DFT results

Calculations on H_P in InAlP2 [P-4m2, tetragonal] with r²SCAN yield a Bader charge on H for defect charge state q = +2 of -0.74 e, a Bader charge on H for defect charge state q = 0 of -0.82 e, a Bader charge on H for defect charge state q = -1 of -0.85 e and a Bader charge on H for defect charge state q = -2 of -0.77 e.